According to PBEsol+D3(BJ), the (110) surface plane of monoclinic Mg₂Si₃O₈ in C2/m, #12 (14.2 Å slab) (remark: doubtful: it includes the strain energy of another functional's geometry) has a surface energy of 1.9 J/m^2. According to MACE-MPA-0 (machine-learned potential), the (010) surface plane of monoclinic W₄Mo₂C₃ in Cm, #8 (4.5 Å slab) has a surface energy of 3.1 J/m^2. According to PET-OMAD-S (machine-learned potential), the (110) surface plane of tetragonal Sc₂AgGa in P4/mmm, #123 (9.3 Å slab) has a surface energy of 1.2 J/m^2. At the HSE level, the (100) surface plane of tetragonal BaAu₂GaSi in P4/nmm, #129 (4.5 Å slab) (remark: doubtful: it includes the strain energy of another functional's geometry) shows a surface energy of 0.6 J/m^2. At the r²SCAN level, the (010) surface plane of monoclinic HfTaNiSi₂ in C2/m, #12 (7.6 Å slab) shows a surface energy of 2.5 J/m^2. According to HSE, the (11-20) surface of Sc4Zn3Al in R-3m (7.0 Å film) (remark: doubtful: it includes the strain energy of another functional's geometry) has a surface energy of 1.4 J/m^2. At the GGA-PBEsol level, the (110) surface plane of tetragonal Ti₂MoAu in P4/mmm, #123 (9.1 Å slab) shows a surface energy of 2.1 J/m^2. According to r2SCAN+SOC, the (110) surface plane of cubic MgYPt₂ in Fm3̄m, #225 (4.7 Å slab) has a surface energy of 1.1 J/m^2.